Calculated properties

| Formula | System | Method | Remark | Zn 2p3/2 binding energy (referenced to the vacuum level of the adsorbate-free surface, calibrated to one measured line) [eV] |
|---|---|---|---|---|
| bare zinc-blende ZnS(110) | surface Zn atom (bonded to 3 S, and to S of the adsorbate; 0.2 Å below the adsorbate-free surface's top heavy atom) beside intact adsorbed EtSH, coverage 0.82 per nm² | r²SCAN ΔSCF on r²SCAN+rVV10 geometries | its lab check passed, but had no case like this; its calibration, in a metal, may not carry over | 1027.20 |
| hydroxylated wurtzite ZnO(0001), with 5.6 bridging OH per nm² | surface Zn atom (bonded to 4 O, and to O of the adsorbate; 1.1 Å below the adsorbate-free surface's top heavy atom) beside adsorbed atomic O, coverage 0.92 per nm² | r²SCAN ΔSCF on r²SCAN+rVV10 geometries | the slab has an unscreened polarization field; the slab's own field lowers the top's lines by roughly 0.2 eV against the substrate's; its calibration, in a metal, may not carry over; a bond of the surface opens | 1024.34 |